Calculated properties

Calculations on LaPdScSe3 [P21/m] with r²SCAN yield a bulk modulus of 70 GPa.

With r2SCAN+U, we obtain for Ti4O7 [P1] a hole mass (at 26° from the normal to the ac plane) of 29 m_e and a hole mass (at 16° from [10−1]) of 37 m_e.

Calculations on V2Pd8Au [C2/m] with r²SCAN yield an electrons per atom (filled shells, V 3d) of 3.7, a band centre from the Fermi level (filled shells, V 3d) of -2.08 eV, an electrons per atom (filled shells, Pd 4d) of 9.3, a band centre from the Fermi level (filled shells, Pd 4d) of -2.95 eV, an electrons per atom (filled shells, Au 5d) of 9.7 and a band centre from the Fermi level (filled shells, Au 5d) of -4.27 eV.

Calculations on Y2Ru2Zn [Immm] with r²SCAN yield a mean spins with what they induce (Ru) of 0.28 μB.